HSE06 gives Ga5Ge (space group Cmmm, #65) (remark: doubtful: it includes the strain energy of another functional's geometry) a formation energy from the elements of 0.1 eV per atom.
HSE06 predicts that a (1 1 0)-oriented Zn4RhZr5 surface (space group P4/mmm, #123) (7.0-Å-thick slab) (remark: doubtful: it includes the strain energy of another functional's geometry) has a surface energy γ of 1.8 J m-2.
HSE06 gives the (110) surface of La5Ga2 (space group Ibam) (14.0 Å film) a calculated energy gap of 0.0 eV.
LAK gives Mg2YCu9 (space group R-3m) a density of states within about 0.4 eV of the Fermi energy of 0.420 states/eV per atom.
HSE06 predicts that FeAlGe (space group P42/mmc) has a density of states within about 0.4 eV of the Fermi energy of 0.383 states/eV per atom.
r²SCAN+D3(BJ) predicts that the (010) surface of Cs2NaVO4 (space group P21/m) (15.3 Å film) has an ionisation energy of 5.4 eV.
DD-r²SCANH predicts that corundum-type In2O3 (space group R-3c) has a calculated largest spacing between adjacent energy levels near the Fermi level of 3.634 eV and a calculated electronic gap between occupied and empty levels of 3.634 eV. Measurements on In2O3 (R-3c) find an optical gap of 3.7 eV (corundum (α)).
PBEsol predicts that a (1 0 0)-oriented Sn2Zn2GeO8 surface (space group C2/m, #12) (15.6-Å-thick slab) has an ionisation energy of 7.3 eV.
HSE06 gives a (11-20)-oriented In2PdIrMg4 surface (space group P-6m2, #187) (6.9-Å-thick slab) (remark: doubtful) a density of states within about 0.2 eV of the Fermi energy of 0.509 states/eV per atom.
HSEsol+SOC predicts that a (1 0 0)-oriented TaYGe surface (space group P4/nmm, #129) (10.0-Å-thick slab) has a work function of 3.9 eV.
PBEsol predicts that a neutral Co-on-Ta antisite (site 2 of 2) in Ta3NbCo12 (space group P-6m2) (48-atom cell, from the pure elements) has a formation energy of 2.3 eV.
PBEsol predicts that ordered HfTa1.5Nb0.5WSi2 (space group Pm, #6) has a bulk modulus B_0 of 215 GPa.
PBEsol predicts that a (0 0 1)-oriented MoAl2O6 surface (space group P42/mnm, #136) (12.9-Å-thick slab) has a surface energy γ of 1.5 J m-2.
r²SCAN+SOC predicts that Hf4Cu2YLaN8 (space group Amm2, #38) has a formation energy from the elements of -1.5 eV per atom.
r2SCAN predicts that Pd6Ca2Ge3 (space group P-62m, #189) has an atomic volume of 18 Å3/atom.
PBEsol predicts that SnCoHf2 (space group P21/m, #11) has a formation energy from the elements of -0.4 eV per atom.